Zn2Y2Cu2As3P [Cm], +2% biaxial strain in the (001) plane by GAM (remark: doubtful: the gap is so narrow that the bands may be crossed or inverted) -> computed energy band gap 0.06 eV